* breaking of the Ti-O bond in a cluster model of TiO$_{2}$, Ti(OH)$_{3}$-OTi(OH)$_{3}$, on reaction with HBr in the aqueous phase, 3 further explicit waters, etchant at 1 mol/L, its parts already together, a path on which the metal first binds the new group: r2SCAN-D4/SMD//B3LYP-D4 (remark: this method missed its lab check; no saddle was found, so a constrained structure stands in for it; includes the metal's uptake of water; the metal may hold too few waters; forms with a further bridge, which can be much lower, were left out) free energy of the second transition state (Ti–O bond breaking) relative to the isolated reactants at 25 °C 23.5 kJ/mol
* Ti-N bond breaking by aqueous H$_{3}$PO$_{4}$ etchant on surface-oxidized Ti nitride (surface cluster model Ti(OH)$_{3}$-NHTi(OH)$_{3}$), 3 further explicit waters, etchant at 1 mol/L, a path on which the metal first binds the new group: ωB97M-V/C-PCM//B3LYP-D4 (remark: this method missed its lab check; no saddle was found, so a constrained structure stands in for it; includes the metal's uptake of water; the metal may hold too few waters; forms with a further bridge, which can be much lower, were left out) ΔG(separated reactants → TS2) for Ti–N bond cleavage with transfer of hydrogen at 25 °C -46.5 kJ/mol
* Sn–N bond cleavage in Sn(OH)$_{3}$-NHSn(OH)$_{3}$ (a cluster model of an oxidized tin nitride surface) by HF$_{2}$⁻ in aqueous solution, 3 further explicit waters, etchant at 1 mol/L, a path on which the metal first binds the new group: LC-ωPBE-D3(BJ)/SMD//B3LYP-D4 (remark: this method missed its lab check; includes the metal's uptake of water; the metal may hold too few waters; forms with a further bridge, which can be much lower, were left out) relative Gibbs energy of TS2 (Sn-F formation and H transfer, 25 °C, separated reactants = 0) -94.2 kJ/mol, ΔG(IM2) relative to isolated reactants (bond unbroken, new metal-bound group other than H₂O, T = 25 °C) -149.2 kJ/mol, ΔG‡ for Sn-N bond cleavage via TS3 measured from the separated reactants at 25 °C -73.6 kJ/mol
* the aqueous cleavage of the In-O bond of In(OH)2(H2O)-OZn(OH)(H2O)2 (a cluster model of an oxide of In, Ga, Zn or Sn, such as IGZO or ITO) by H2O2 (keeping its O-O bond), 3 further explicit waters, etchant at 1 mol/L, a path on which the metal first binds the new group: PBE0-D3(BJ)/SMD//B3LYP-D4 (remark: this method missed its lab check; in ωB97M-V/SMD it lies below a neighboring minimum, so is no barrier from that side; includes the metal's uptake of water; the metal may hold too few waters; forms with a further bridge, which can be much lower, were left out) TS2 free energy referenced to the free reactants (H-transfer step, T = 25 °C) 0.2 kJ/mol
* aqueous cleavage of the Ti-N bond of Ti(OH)3-NHTi(OH)3 (a cluster model of the oxidised surface of a nitride of Ti) by NH2OH (by its O), 3 further explicit waters, etchant at 1 mol/L, a path on which the metal first binds the new group: ωB97M-V/C-PCM//B3LYP-D4 (remark: this method missed its lab check; no saddle was found, so a constrained structure stands in for it; includes the metal's uptake of water; the metal may hold too few waters; forms with a further bridge, which can be much lower, were left out) free energy of the second transition state (Ti–N bond breaking) relative to the isolated reactants at 25 °C -23.4 kJ/mol
* Ga-N bond oxidation in an aqueous medium with Br$_{2}$ as the oxidizing agent (GaN represented by a GaCl$_{2}$(H$_{2}$O)-NH$_{2}$ cluster), 3 further explicit waters, etchant at 1 mol/L, multistep oxidation: PBE0-D3(BJ)/SMD//B3LYP-D4 (remark: this method missed its lab check; the vibrations don't confirm a saddle; includes the metal's uptake of water; the metal may hold too few waters) free energy of the second transition state (Br–Br bond breaking) with respect to the isolated reactants at 25 °C 52.3 kJ/mol, free energy of the Ga–N bond-breaking transition state TS4 relative to the isolated reactants at 25 °C 40.6 kJ/mol
* the aqueous cleavage of the Ge-Ge bond of GeH3-GeH3 (a cluster model of germanium) by OH⁻ with N(CH3)4⁺, 3 further explicit waters, etchant at 1 mol/L, its parts already together, direct path with no adduct: ωB97M-V/C-PCM//B3LYP-D4 (remark: this method missed its lab check; a structure keeps a stray imaginary mode) TS2 free energy referenced to the free reactants (H-transfer step, T = 25 °C) 89.5 kJ/mol
* the aqueous cleavage of the Ge-Si bond of Ge(SiH3)2(OH)-SiH3 (a cluster model of SiGe) by water (helped by NH3), 3 further explicit waters, etchant at 1 mol/L, associative path: r2SCAN-D4/SMD//B3LYP-D4 (remark: this method missed its lab check; no saddle was found, so a constrained structure stands in for it) free energy of the second transition state (Ge–Si bond breaking) relative to the isolated reactants at 25 °C 114.3 kJ/mol
* aqueous cleavage of the Si-B bond of SiH2(OH)-BH3⁻ (a cluster model of boron-doped silicon) by HF2⁻ with NH4⁺, 3 further explicit waters, etchant at 1 mol/L, its parts already together, direct path with no adduct: PBE0-D3(BJ)/SMD//B3LYP-D4 (remark: this method missed its lab check; no saddle was found, so a constrained structure stands in for it) ΔG of TS2 relative to the separated reactants (Si–F formation and Si–B cleavage, 25 °C) 53.2 kJ/mol
* breaking of the Si-O bond in a cluster model of SiO$_{2}$, SiF$_{3}$-OSiH$_{3}$, on reaction with H$_{3}$PO$_{4}$ in the aqueous phase, no further explicit waters, etchant at 1 mol/L, associative path: DLPNO-CCSD(T)/CBS//B3LYP-D4 plus ωB97M-V/SMD solvation (remark: this method missed its lab check; in ωB97M-V/SMD it lies below a neighboring minimum, so is no barrier from that side) TS2 free energy referenced to the free reactants (H-transfer step, T = 25 °C) 55.8 kJ/mol
* acidic hydrolysis of Ge(OH)$_{3}$-OSiH$_{3}$ (model cluster for the oxide of SiGe) at its Ge–O bond using H$_{3}$O⁺ in aqueous medium, 6 further explicit waters, etchant at 1 mol/L, associative path: PBE0-D3(BJ)/SMD//B3LYP-D4 (remark: this method missed its lab check; in ωB97M-V/SMD it lies below a neighboring minimum, so is no barrier from that side; probably too high, as the hydronium must stay beside the bond) ΔG(TS2, 2 H transfers) vs. separated reactants at 25 °C 40.0 kJ/mol
* aqueous cleavage of the Ge-Ge bond of Ge(OGeH3)(GeH3)2-GeH3 (a cluster model of germanium under its native oxide) by HF, 3 further explicit waters, etchant at 1 mol/L, direct path with no adduct: r2SCAN-D4/SMD//B3LYP-D4 (remark: this method missed its lab check; in ωB97M-V/SMD it lies below a neighboring minimum, so is no barrier from that side) TS2 free energy referenced to the free reactants (H-transfer step, T = 25 °C) 115.8 kJ/mol